Calculated properties

SeTeW in P63mc, -0.75% equibiaxial strain in (0001) by DFT (LDA) => volume 21.6 Å³/atom
TaNb4P5 in P-6m2, +2% biaxial strain in the (0001) plane by DFT (PBEsol) => volume 15.9 Å³/atom